Calculated properties

| Compound | Space group | Method | Result |
|---|---|---|---|
| AlZn₅Mg | Pnma, no. 62 | r²SCAN | average QTAIM charge of Mg 1.57 e; average QTAIM charge of Zn -0.48 e; average QTAIM charge of Al 0.83 e |
| TaPaNa₂N₄ | P2/m, no. 10 | r²SCAN | average QTAIM charge of Na 0.85 e; average QTAIM charge of Pa 2.50 e; average QTAIM charge of Ta 2.57 e; average QTAIM charge of N -1.69 e |
| W₂ZnLi₂O₈ | P1̄, no. 2 | r²SCAN | average QTAIM charge of Li 0.91 e; average QTAIM charge of Zn 1.45 e; average QTAIM charge of W 3.09 e; average QTAIM charge of O -1.18 e |
| PtMgSi | Pnma, no. 62 | r²SCAN | average QTAIM charge of Mg 1.64 e; average QTAIM charge of Pt -2.30 e; average QTAIM charge of Si 0.66 e |
| SnLa₈As₅ | I4̄, no. 82 | r²SCAN+rVV10 | average QTAIM charge of La 1.32 e; average QTAIM charge of Sn -1.74 e; average QTAIM charge of As -1.77 e |
| SnRb₂I₂Cl₂ | I4/mmm, no. 139 | r²SCAN+rVV10 | average QTAIM charge of Rb 0.86 e; average QTAIM charge of Sn 1.20 e; average QTAIM charge of I -0.71 e; average QTAIM charge of Cl -0.76 e |
| Ca2IrO4 | Pbca | r²SCAN | average QTAIM charge of Ca 1.58 e; average QTAIM charge of Ir 1.71 e; average QTAIM charge of O -1.21 e |
| ZnMgRbCl₅ | C2/c, no. 15 | r²SCAN+rVV10 | average QTAIM charge of Rb 0.87 e; average QTAIM charge of Mg 1.75 e; average QTAIM charge of Zn 1.19 e; average QTAIM charge of Cl -0.76 e |
| InZn₂Rh₅Y₂ | P4/mbm, no. 127 | r²SCAN | average QTAIM charge of Y 1.74 e; average QTAIM charge of Rh -0.82 e; average QTAIM charge of Zn 0.07 e; average QTAIM charge of In 0.48 e |
| Rb2AmTa2O7 | I4/mmm | r²SCAN | average QTAIM charge of Rb 0.85 e; average QTAIM charge of Am 1.76 e; average QTAIM charge of Ta 2.93 e; average QTAIM charge of O -1.33 e |
| K₃C₂O₆ | Pnnm, no. 58 | r²SCAN | average QTAIM charge of K 0.88 e; average QTAIM charge of C 2.38 e; average QTAIM charge of O -1.24 e |
| HfBi4 | P4/mcc | r²SCAN+rVV10 | average QTAIM charge of Hf 1.01 e; average QTAIM charge of Bi -0.25 e |